| Crystal | Case | Theory | Remark | Et − Ev (+1/0), In₀.₅Ga₀.₅As [eV] |
|---|---|---|---|---|
| an As dangling bond (backed by one Al, one Ga and one In) with added S near the interface of Al2O3 on As-terminated In0.5Ga0.5As(001) | 0.8 Å into the In0.5Ga0.5As from interface 2, the lower As-terminated (001) face of In0.5Ga0.5As against Al2O3 | HSE06 | one site in one model; one charge is only metastable; a lower structure may be missing; the passivant also bonds to other atoms; this method missed its lab check | -0.09 |